At the r2SCAN+rVV10 level, ZrO2 with the tetragonal P42/nmc structure (-3% biaxial strain relative to the polar phase's (001) plane, lowest-energy orientation for this phase) shows an effective coordination number of Zr of 6.6, a mean bond length of Zr of 2.139 Å, an effective coordination number of O of 3.3 and a mean bond length of O of 2.139 Å.